Computed values

crystal	space group	theory	result
Bi2Fe4O9	Pbam	r²SCAN+U	electron DOS mass mde 24 m_e; effective conduction band density of states (300 K) 2.9e+21 per cm³; E(next same-spin CB) − E(lowest CB) 0.00 eV; mh 2.8 m_e; hole DOS mass mdh 2.2 m_e; effective valence band density of states (300 K) 8.3e+19 per cm³
La4B6O15	C2/c	r²SCAN	electron DOS mass mde 5.1 m_e; effective conduction band density of states (300 K) 2.9e+20 per cm³; energy offset of the second conduction band from the first 0.00 eV; mh 7.3 m_e; hole DOS mass mdh 9.2 m_e; effective valence band density of states (300 K) 7e+20 per cm³
ZnGa2Te2Se2	P1	r²SCAN+rVV10	electron DOS mass mde 0.25 m_e; effective conduction band density of states (300 K) 3.2e+18 per cm³; energy offset of the second conduction band from the first 0.32 eV; mh 0.47 m_e; hole DOS mass mdh 1.2 m_e; effective valence band density of states (300 K) 3.3e+19 per cm³
Na2Sr3CeS6	C2/m	r²SCAN+rVV10	electron DOS mass mde 37 m_e; effective conduction band density of states (300 K) 5.6e+21 per cm³; energy offset of the second conduction band from the first 0.14 eV; mh 2.9 m_e; hole DOS mass mdh 3.9 m_e; effective valence band density of states (300 K) 1.9e+20 per cm³
Nd(OH)Se	P2_1/m	r²SCAN	electron DOS mass mde 2.2 m_e; effective conduction band density of states (300 K) 8.2e+19 per cm³; energy offset of the second conduction band from the first 0.43 eV; mh 0.99 m_e; hole DOS mass mdh 1.7 m_e; effective valence band density of states (300 K) 5.6e+19 per cm³
CsAuSeS2	C2/c	r²SCAN+rVV10	electron DOS mass mde 0.57 m_e; effective conduction band density of states (300 K) 1.1e+19 per cm³; energy offset of the second conduction band from the first 0.56 eV; mh 1.7 m_e; hole DOS mass mdh 3.5 m_e; effective valence band density of states (300 K) 1.6e+20 per cm³
Rb3MoN3	Cmcm	r²SCAN	electron DOS mass mde 1.0 m_e; effective conduction band density of states (300 K) 2.6e+19 per cm³; energy offset of the second conduction band from the first 1.01 eV; mh 6.5 m_e; hole DOS mass mdh 11 m_e; effective valence band density of states (300 K) 9.2e+20 per cm³
KLiInCl3	P2_1/m	r²SCAN+rVV10	electron DOS mass mde 4.4 m_e; effective conduction band density of states (300 K) 2.3e+20 per cm³; energy offset of the second conduction band from the first 0.00 eV; mh 6.1 m_e; hole DOS mass mdh 9.6 m_e; effective valence band density of states (300 K) 7.4e+20 per cm³
C20H14CdN16S2	P-1	r²SCAN+rVV10	electron DOS mass mde 4.8 m_e; effective conduction band density of states (300 K) 2.7e+20 per cm³; energy offset of the second conduction band from the first 0.02 eV; mh 34 m_e; hole DOS mass mdh 15 m_e; effective valence band density of states (300 K) 1.5e+21 per cm³
Li3Mn2CrO6	C2/m	r²SCAN+U	electron DOS mass mde 4.3 m_e; effective conduction band density of states (300 K) 2.2e+20 per cm³; E(next same-spin CB) − E(lowest CB) 0.23 eV; mh 2.1 m_e; hole DOS mass mdh 3.7 m_e; effective valence band density of states (300 K) 1.8e+20 per cm³
HgNpSnI6	P312	r²SCAN+rVV10	electron DOS mass mde 7.6 m_e; effective conduction band density of states (300 K) 5.2e+20 per cm³; E(next same-spin CB) − E(lowest CB) 0.03 eV; mh 1.4 m_e; hole DOS mass mdh 1.2 m_e; effective valence band density of states (300 K) 3.4e+19 per cm³
RbHgUCl6	P-31c	r²SCAN+rVV10	electron DOS mass mde 20 m_e; effective conduction band density of states (300 K) 2.3e+21 per cm³; E(next same-spin CB) − E(lowest CB) 0.00 eV; mh 3.6 m_e; hole DOS mass mdh 3.3 m_e; effective valence band density of states (300 K) 1.5e+20 per cm³
Y6CoI10	P-1	r²SCAN+rVV10	electron DOS mass mde 5.3 m_e; effective conduction band density of states (300 K) 3.1e+20 per cm³; E(next same-spin CB) − E(lowest CB) 0.37 eV; E_CBM(opposite spin) − E_CBM 0.54 eV; mh 2.1 m_e; hole DOS mass mdh 2.4 m_e
Ba2NbVS6	C2/m	r²SCAN	electron DOS mass mde 1.5 m_e; effective conduction band density of states (300 K) 4.5e+19 per cm³; E(next same-spin CB) − E(lowest CB) 0.25 eV; mh 1.7 m_e; hole DOS mass mdh 1.5 m_e; effective valence band density of states (300 K) 4.6e+19 per cm³
Y2Ti2O7	P2_1	r²SCAN	electron DOS mass mde 3.8 m_e; effective conduction band density of states (300 K) 1.8e+20 per cm³; energy offset of the second conduction band from the first 0.06 eV; mh 2.8 m_e; hole DOS mass mdh 2.8 m_e; effective valence band density of states (300 K) 1.2e+20 per cm³
ZrSnCl6	R-3	r²SCAN+rVV10	electron DOS mass mde 1.9 m_e; effective conduction band density of states (300 K) 6.6e+19 per cm³; energy offset of the second conduction band from the first 0.29 eV; mh 2.2 m_e; hole DOS mass mdh 7.2 m_e; effective valence band density of states (300 K) 4.9e+20 per cm³
wolframite-type ZnWO4	-	r²SCAN	electron DOS mass mde 1.5 m_e; effective conduction band density of states (300 K) 4.8e+19 per cm³; energy offset of the second conduction band from the first 0.65 eV; mh 2.2 m_e; hole DOS mass mdh 6.8 m_e; effective valence band density of states (300 K) 4.5e+20 per cm³
K3PmAc2S6	C2/m	r²SCAN+rVV10	electron DOS mass mde 1.1 m_e; effective conduction band density of states (300 K) 3.1e+19 per cm³; energy offset of the second conduction band from the first 0.41 eV; mh 2.8 m_e; hole DOS mass mdh 2.9 m_e; effective valence band density of states (300 K) 1.3e+20 per cm³
CaNb2O4	Pbcm	r²SCAN	electron DOS mass mde 2.1 m_e; effective conduction band density of states (300 K) 7.9e+19 per cm³; energy offset of the second conduction band from the first 0.05 eV; mh 0.71 m_e; hole DOS mass mdh 0.70 m_e; effective valence band density of states (300 K) 1.5e+19 per cm³
LaMg3Bi3	R-3	r²SCAN+rVV10	electron DOS mass mde 3.3 m_e; effective conduction band density of states (300 K) 1.5e+20 per cm³; energy offset of the second conduction band from the first 0.08 eV; mh 0.43 m_e; hole DOS mass mdh 0.94 m_e; effective valence band density of states (300 K) 2.3e+19 per cm³
RbInBr2	Pmmn	r²SCAN+rVV10	electron DOS mass mde 1.4 m_e; effective conduction band density of states (300 K) 4.1e+19 per cm³; energy offset of the second conduction band from the first 0.00 eV; mh 0.91 m_e; hole DOS mass mdh 4.1 m_e; effective valence band density of states (300 K) 2.1e+20 per cm³
C2H14B2N2	P21/c	r²SCAN+rVV10	electron DOS mass mde 1.4 m_e; effective conduction band density of states (300 K) 4.2e+19 per cm³; energy offset of the second conduction band from the first 0.27 eV; mh 7.8 m_e; hole DOS mass mdh 12 m_e; effective valence band density of states (300 K) 1e+21 per cm³
CsCu3S2	P-3m1	r²SCAN+rVV10	electron DOS mass mde 1.2 m_e; effective conduction band density of states (300 K) 3.5e+19 per cm³; energy offset of the second conduction band from the first 1.67 eV; mh 0.92 m_e; hole DOS mass mdh 1.5 m_e; effective valence band density of states (300 K) 4.8e+19 per cm³
MgNi2(SeO3)2Cl2	C2/m	r²SCAN+U	electron DOS mass mde 9.8 m_e; effective conduction band density of states (300 K) 7.7e+20 per cm³; E(next same-spin CB) − E(lowest CB) 0.06 eV; mh 3.6 m_e; hole DOS mass mdh 5.7 m_e; effective valence band density of states (300 K) 3.4e+20 per cm³